First-principles data

rhombohedral BiSbTe2Se in R3m by r2SCAN+rVV10 => volume 31.8 Å³/atom
tetragonal LiGa2Ge2(101) slab in I-42d by r2SCAN => work function 3.88 eV
tetragonal PaFeC2 in P4/nmm by r2SCAN => density 10.82 g/cm³, cohesive energy 6.84 eV/atom, states at Fermi level 0.41 per eV per atom
triclinic Sr8Be2GeSi5B4O28 in P1 by r2SCAN => bulk modulus 108 GPa
monoclinic Cd3Se2S in Cc by r2SCAN+rVV10 => magnetic moment 0.00 μB/atom
rhombohedral PbGeTeSe in R3m by r2SCAN+rVV10 => density 7.14 g/cm³, cohesive energy 3.40 eV/atom
rhombohedral TiNb2Te6 in R-3 by vdW-DF-cx => magnetic moment 0.00 μB/atom
Sr2Mn2OSe2F2 in I4/mmm, (105) surface by r2SCAN => ionization potential 3.23 eV
rhombohedral Pt4Ge3As2Te3 in R3 by HSE06 => calculated band gap 0.25 eV
hexagonal Sc2H2S(10-11) slab in P6_3/mmc by r2SCAN => surface energy 1.34 J/m2
trigonal NaSc2Se3 in P-3m1 by r2SCAN => volume 22.0 Å³/atom
cubic CaP (calcium monophosphide) in Fm-3m by r2SCAN (remark: the magnetic order is undecided) => largest atomic moment 0.38 μB, magnetisation 0.00 T, size of the spin polarisation at Fermi level 0.00 %, lead of parallel spins over the best other order -1.6 meV per magnetic atom
cubic Sc3AlO(100) slab in Pm-3m by r2SCAN => surface energy 1.31 J/m2
(NF4)(BF4) in P-43m by the Bethe-Salpeter equation for an X-ray absorption spectrum (on r2SCAN's bands) => cross-section at the first peak of the N K edge by the Bethe-Salpeter equation 30.59 Mb
rhombohedral HgGe2Si20P6H6 in R-3 by r2SCAN => volume 22.1 Å³/atom
Pb4Sn2SbAsO13 in C2, temperature: 300 by r2SCAN => lattice thermal conductivity along c at 300 K by the Boltzmann equation in r2SCAN 1.41 W/(m K)